We ran PBEsol on a (111) superlattice of perovskite SrTiO3 and BaTiO3 (1 and 3 cation planes in turn, stress-free, space group R3m) (remark: not checked against measurements) and found that its lowest zone-center optical phonon frequency of the 40-atom cell without LO-TO splitting is 87 cm^-1 and its maximum optical phonon frequency at Γ (40-atom cell, LO–TO splitting neglected) is 783 cm^-1.

We ran PBEsol on perovskite-phase CaTiO₃ with 1 yttrium substituted for titanium and 1 hydrogen interstitial for every 8 formula units (most stable arrangement identified, P1 cell fully relaxed at 0 GPa) (remark: not checked against measurements) and found that its lowest zone-center optical phonon frequency of the 41-atom cell without LO-TO splitting is 75 cm^-1 and its maximum optical phonon frequency at Γ (41-atom cell, LO–TO splitting neglected) is 2765 cm^-1.

We ran PBEsol on perovskite SrTiO3 with 1 Zn for Ti and 1 O vacancy in 8 formula units (lowest arrangement found, stress-free, space group P1) (remark: not checked against measurements) and found that its lowest zone-center optical phonon frequency of the 39-atom cell without LO-TO splitting is 29 cm^-1 and its maximum optical phonon frequency at Γ (39-atom cell, LO–TO splitting neglected) is 860 cm^-1.

We ran PBEsol on the perovskite modification of CaTiO₃ (film orientation: (001), biaxial strain: +1%, SG: P1) (remark: not checked against measurements) and found that its lowest zone-center optical phonon frequency of the 20-atom cell without LO-TO splitting is 80 cm^-1 and its maximum optical phonon frequency at Γ (20-atom cell, LO–TO splitting neglected) is 789 cm^-1.

We ran PBEsol on a rutile TiO₂/SnO₂ (100) superlattice (2 and 1 cation planes in turn, stress-free, space group Pnn2) (remark: not checked against measurements; the rutile cell can't hold a distortion that may lower it) and found that its lowest zone-center optical phonon frequency of the 36-atom cell without LO-TO splitting is 75 cm^-1 and its maximum optical phonon frequency at Γ (36-atom cell, LO–TO splitting neglected) is 788 cm^-1.

When the perovskite modification of LaScO₃ ((001) layer biaxially strained by +2%, P21/m space group) is calculated with PBEsol (remark: not checked against measurements), the lowest zone-center optical phonon frequency of the 20-atom cell without LO-TO splitting is 88 cm^-1 and the maximum optical phonon frequency at Γ (20-atom cell, LO–TO splitting neglected) is 642 cm^-1.

When rutile-structured TiO₂ with 2 yttrium substituted for titanium and 1 missing oxygen atom per 8 formula units (lowest-energy configuration found, (110) film under -2% biaxial strain, space group Cm) is calculated with PBEsol (remark: not checked against measurements; for one orientation of the dopants; its symmetry isn't settled; a negative frequency is imaginary), the lowest zone-center optical phonon frequency of the 23-atom cell without LO-TO splitting is -4 cm^-1 and the maximum optical phonon frequency at Γ (23-atom cell, LO–TO splitting neglected) is 844 cm^-1.

We ran PBEsol on rutile TiO2 with 1 Gd for Ti and 1 Ta for Ti in 8 formula units (lowest arrangement found, stress-free, space group Cm) (remark: not checked against measurements; its symmetry isn't settled; a negative frequency is imaginary) and found that its lowest zone-center optical phonon frequency of the 24-atom cell without LO-TO splitting is -11 cm^-1 and its maximum optical phonon frequency at Γ (24-atom cell, LO–TO splitting neglected) is 834 cm^-1.

When rutile TiO2 with 2 Sc for Ti and 1 O vacancy in 8 formula units (lowest arrangement found, (110) film at +2% biaxial strain, space group Cm) is calculated with PBEsol (remark: not checked against measurements; for one orientation of the dopants), the lowest zone-center optical phonon frequency of the 23-atom cell without LO-TO splitting is 48 cm^-1 and the maximum optical phonon frequency at Γ (23-atom cell, LO–TO splitting neglected) is 795 cm^-1.

When rutile TiO2 with 2 Y for Ti and 1 O vacancy in 8 formula units (lowest arrangement found, (110) film clamped to the lattice of IrO2, space group Cm) is calculated with PBEsol (remark: not checked against measurements; the rutile cell is partly reconstructed; for one orientation of the dopants), the lowest zone-center optical phonon frequency of the 23-atom cell without LO-TO splitting is 53 cm^-1 and the maximum optical phonon frequency at Γ (23-atom cell, LO–TO splitting neglected) is 851 cm^-1.

When perovskite GdScO3 ((001) film at +2% biaxial strain, space group P21/m) is calculated with PBEsol (remark: not checked against measurements), the lowest zone-center optical phonon frequency of the 20-atom cell without LO-TO splitting is 79 cm^-1 and the maximum optical phonon frequency at Γ (20-atom cell, LO–TO splitting neglected) is 647 cm^-1.

When the perovskite modification of BaSnO₃ ((001) film at +1% biaxial strain, space group Fmmm) is calculated with PBEsol (remark: not checked against measurements; its symmetry isn't settled; a negative frequency is imaginary), the lowest zone-center optical phonon frequency of the 20-atom cell without LO-TO splitting is -15 cm^-1 and the maximum optical phonon frequency at Γ (20-atom cell, LO–TO splitting neglected) is 717 cm^-1.